Calculated properties

| formula | method | remark | substitutional P energy relative to the most stable P site there [eV] | energy of the P–vacancy pair on the Ir lattice sites above the P ground-state configuration there [eV] | relative energy of the P interstitial or interstitialcy, referenced to the most stable P state there [eV] |
|---|---|---|---|---|---|
| P diffusion along the Σ5 (001) twist grain boundary in fcc Ir | DFT (r2SCAN) | this method missed its lab check | 0.00 | 0.60 | 0.37 |